{"compound": "AcSbTe₄Tl₂", "space_group": "P2/m, #10", "method": "r²SCAN+rVV10", "ΔEf [eV atom⁻¹]": -0.7}
{"compound": "LiV(HPO4)(PO4)", "space_group": "P21", "method": "r²SCAN+U", "ΔEf [eV atom⁻¹]": -2.3}
{"compound": "FrAsCl6", "space_group": "C2/c", "method": "r²SCAN+rVV10", "ΔEf [eV atom⁻¹]": -1.1}
{"compound": "Cs₂GaO₁₀P₃", "space_group": "P2₁/c, #14", "method": "r²SCAN", "ΔEf [eV atom⁻¹]": -2.4}
{"compound": "CoRuSi₂Sr", "space_group": "I4̄m2, #119", "method": "r²SCAN", "ΔEf [eV atom⁻¹]": -0.6}
{"compound": "AlMn₃Pd₁₂", "space_group": "P4/mmm, #123", "method": "r²SCAN", "ΔEf [eV atom⁻¹]": -0.4}
{"compound": "Mn₂SbSe₆Tl₃", "space_group": "C2/m, #12", "method": "r²SCAN+rVV10", "ΔEf [eV atom⁻¹]": -0.6}
{"compound": "BaLaMnO₄", "space_group": "Pnma, #62", "method": "r²SCAN+U", "ΔEf [eV atom⁻¹]": -3.0}
{"compound": "NiO₆PbTl₂", "space_group": "C2, #5", "method": "r²SCAN+U", "ΔEf [eV atom⁻¹]": -1.0}
{"compound": "B₈FeV₁₁", "space_group": "P2/m, #10", "method": "r²SCAN", "ΔEf [eV atom⁻¹]": -0.8}
{"compound": "C₁₇H₁₆O₃S", "space_group": "P1̄, #2", "method": "r²SCAN+rVV10", "ΔEf [eV atom⁻¹]": -0.2}
{"compound": "AtBr₄Na₅", "space_group": "C2/m, #12", "method": "r²SCAN+rVV10", "ΔEf [eV atom⁻¹]": -1.7}
{"compound": "Hf₂Si₂Ta", "space_group": "P4/mbm, #127", "method": "r²SCAN", "ΔEf [eV atom⁻¹]": -0.8}
{"compound": "Y6GeTe3Se2", "space_group": "C2/m", "method": "r²SCAN+rVV10", "ΔEf [eV atom⁻¹]": -1.7}
{"compound": "CoNi2Ga4", "space_group": "I4/mmm", "method": "r²SCAN", "ΔEf [eV atom⁻¹]": -0.3}
{"compound": "C14H13Cl2NO3", "space_group": "P-1", "method": "r²SCAN+rVV10", "ΔEf [eV atom⁻¹]": -0.2}